[r2SCAN+rVV10] Ag1 Al1 Y1 (P31m, #157), Mg_{Ag} defect (next to 6 Al and 3 Y), sublattice concentration 1/9: DOS within ~0.4 eV of E_F = 0.527 states/eV per atom
[DFT (r2SCAN)] Ag4 Zn5 (I4/mmm, #139): DOS within ~0.4 eV of E_F = 0.231 states/eV per atom
[LDA (VWN)] Fe4Pt3Ni7 (P4/mmm): DOS within ~0.4 eV of E_F = 1.207 states/eV per atom, spin polarization around the Fermi energy = -35.88 %, maximum spin magnetic moment on a single atom = 2.634 μB
[r2SCAN+D4] cubic potassium copper trifluoride, neutral V_{Cu} defect, simulation box of 40 atoms: DOS within ~0.4 eV of E_F = 0.309 states/eV per atom
[MS-PBEl] Ba1 Ir4 Si4 (I4/m, #87), Sb_{Si} defect, sublattice concentration 1/12: DOS within ~0.4 eV of E_F = 0.287 states/eV per atom
[hybrid DFT (HSE06)] Heusler MnCo2Si (Fm-3m), Rh substituting for Mn, 1 in 8: DOS within ~0.4 eV of E_F = 0.192 states/eV per atom, spin polarization around the Fermi energy = 56.22 %, total spin moment per cell = 42 μB, maximum spin magnetic moment on a single atom = 3.525 μB
[r2SCAN+SOC] Ba3Sr3Ca8 (P-1), neutral Ba-on-Ca antisite (next to 4 Ba, 6 Ca and 2 Sr), 28-atom cell: DOS within ~0.4 eV of E_F = 1.283 states/eV per atom
[r2SCAN+D3(BJ)] O9 Ti5 (P-1, #2): DOS within ~0.4 eV of E_F = 0.425 states/eV per atom, spin polarization around the Fermi energy = 59.76 %, maximum spin magnetic moment on a single atom = 0.459 μB
[DFT (LDA)] Cu2 Ga9 Sc3 (Immm, #71), neutral V_{Cu} defect, simulation box of 42 atoms: DOS within ~0.4 eV of E_F = 0.366 states/eV per atom
[HSE03] B1 tantalum monocarbide, In_{Ta} defect, sublattice concentration 1/27: DOS within ~0.4 eV of E_F = 0.241 states/eV per atom
[DFT (LDA)] N3 Ti1 V1 Zr1 (P3m1, #156): DOS within ~0.4 eV of E_F = 0.555 states/eV per atom
[optB88-vdW] Ti5Al11 (P4mm), neutral Ti-on-Al antisite (site 1 of 7), 32-atom cell: DOS within ~0.4 eV of E_F = 0.537 states/eV per atom
[HSEsol] Ag1 Ni1 Pd6 (P4/mmm, #123), neutral V_{Pd} defect (next to 4 Ni and 8 Pd), simulation box of 32 atoms: DOS within ~0.4 eV of E_F = 0.463 states/eV per atom, spin polarization around the Fermi energy = -49.42 %, total spin moment per cell = 12.15 μB, maximum spin magnetic moment on a single atom = 1.448 μB
[r2SCAN+SOC] SrCaGaSi (Amm2), Sc substituting for Ca, 1 in 7: DOS within ~0.4 eV of E_F = 0.351 states/eV per atom
[vdW-DF-C09] Au3 In3 Sb1 (R-3, #148), Pb_{In} defect, sublattice concentration 1/12: DOS within ~0.4 eV of E_F = 0.365 states/eV per atom
[r2SCAN+SOC] Au7 In6 Sn2 (R3, #146): DOS within ~0.4 eV of E_F = 0.382 states/eV per atom